{"formula": "HgBe₂STe₂", "sg": "P3m1", "xc": "PET-OMat-S (machine-learned potential)", "remark": "without LO-TO splitting", "highest phonon wavenumber at q = 0 (without LO–TO splitting) [1/cm]": 573}
{"formula": "Ba₃Sn₂", "sg": "P4₃2₁2", "xc": "PBE0@PBE", "remark": "doubtful: the k-points may have missed a band edge, or a crossing of bands", "calculated bandgap energy [eV]": 1.45}